Simulation summary

MgSn2Se4 [C2] by r²SCAN+rVV10 → elastic constant (C44) 2.2 GPa, elastic constant (C55) 11.6 GPa, elastic constant (C66) 15.6 GPa, elastic constant (C15) -1.4 GPa, elastic constant (C25) -2.4 GPa, elastic constant (C35) 5.6 GPa
Ti2MnPt [P4/mmm] by DFT-r2SCAN → elastic constant (C11) 307 GPa, elastic constant (C12) 143 GPa, elastic constant (C13) 152 GPa, elastic constant (C33) 329 GPa, elastic constant (C44) 70.4 GPa, elastic constant (C66) 72.6 GPa